{"compound": "bixbyite Sc2O3", "system": "In_Sc, on the 8a site with 6 O neighbours at a mean 2.12 Å, with the pure elements as reservoirs", "method": "DFT-HSE06", "remark": "a hybrid suits this metal reservoir poorly; not checked against measurements", "defect formation enthalpy with the Fermi energy at midgap [eV]": 5.52, "defect charge state q (EF at midgap) [e]": 0.00, "charge-state 0 formation energy (EF at the VB maximum) [eV]": 5.52, "charge-state -2 formation energy (EF at the VB maximum) [eV]": 16.09}
{"compound": "anatase-type TiO2 with Ti-site co-doping by 1 Y and 1 Sb per 8 formula units", "system": "lowest arrangement found, stress-free, space group Cm, the ideal anatase cell's axes a ≤ b", "method": "DFT (LDA)", "remark": "the same calculation in PBEsol on the r2SCAN+rVV10 structure missed its lab check", "optical relative permittivity parallel to a": 5.73, "optical dielectric constant along the b axis": 5.85, "c-axis electronic dielectric constant": 5.31}